{"compound": "half-Heusler GePdTi", "method": "PBEsol", "static dielectric constant ε_0": 26.3}